First-principles data

formula & space group & system & functional & lowest optical phonon at the zone centre (negative if imaginary) [cm⁻¹] \\
\hline
Si3C & No. 44 & -1.5% (001) biaxial strain & Tersoff (force field) & 179.0 \\
Ca2Ag2Al & No. 71 & - & r²SCAN & 86.79 \\